Calculated properties

MoO2F2 + BCl3 → MoO2ClF + BCl2F TS (ligand exchange, gas phase), on the singlet potential energy surface / ωB97X-D3(BJ) / breaking molybdenum–fluorine bond distance: 1.94 angstrom / order of the breaking molybdenum-fluorine bond from Mayer analysis: 0.56 / breaking boron–chlorine bond distance: 1.83 angstrom / order of the breaking boron-chlorine bond from Mayer analysis: 1.02 / r_Mo–Cl (forming bond): 2.80 angstrom / Mayer bond order of the forming Mo-Cl bond: 0.34